When the rhombohedral ZnP2N4(10-11) surface in R-3 is calculated with DFT-r2SCAN, the surface energy is 2.14 J/m^2. When HfMo6S8 in P1 is calculated with DFT-HSE06, the calculated energy band gap is 1.22 eV. In experiments on TaB (Cmcm), the work function is 2.89 eV. When the (130) surface of TaB in Cmcm is calculated with DFT-r2SCAN, the WF is 4.67 eV. When rhombohedral BaBi2Co2O8 in R-3 is calculated with r2SCAN+U, the volume is 14.8 Å^3/atom.